[r2SCAN] Sc2Fe in P-1, (110) facet: E_vac − E_F = 3.06 eV
[r2SCAN] TcNi2B2 in Pmmn, (112) surface, no spin: E_vac − E_F = 5.27 eV
[r2SCAN] Nb3C2 in Fddd, (102) facet: E_vac − E_F = 3.61 eV
[r2SCAN] FeNiSbAs in Pmn21, (010) facet: E_vac − E_F = 4.70 eV
[r2SCAN] Co2TiIn in P63/mmc, (11-20) facet: E_vac − E_F = 4.64 eV
[r2SCAN] YNi2 in Cmcm, (010) facet, non-spin-polarized: E_vac − E_F = 2.41 eV
[r2SCAN] LaThCo4B4 in Cmmm, (041) facet, non-spin-polarized: E_vac − E_F = 3.43 eV
[r2SCAN+rVV10] CaHgSn in Pnma, (102) surface: E_vac − E_F = 3.59 eV
[r2SCAN] ScFe4Si2 in Pnnm, (121) facet: E_vac − E_F = 4.24 eV
[r2SCAN] LiCrO3 in R3c, (11-20) facet: E_vac − E_F = 5.91 eV
[r2SCAN] Mo2O3 in R-3c, (0001) facet: E_vac − E_F = 4.61 eV
[r2SCAN] NbMoMn4InSn in P4/mmm, (113) facet: E_vac − E_F = 4.19 eV
[r2SCAN] Ti6VO12 in P1, (10-2) facet: E_vac − E_F = 4.08 eV
[r2SCAN] Co5AlSi2 in R-3m, (11-20) facet: E_vac − E_F = 4.80 eV
[r2SCAN] SrBeSi in P63/mmc, (11-24) surface: E_vac − E_F = 3.26 eV
[r2SCAN] Ni2Pd16B3 in C2/m, (110) facet: E_vac − E_F = 4.43 eV